Q: What does r2SCAN give for Y3NiIn3Sn2 in P-62m, no. 189?
A: The DOS at E_F with SOC is 0.46 per eV per atom.

Q: What does r²SCAN+rVV10 give for OsF6 in Pnma?
A: The electron effective mass along the c axis is 37 mₑ.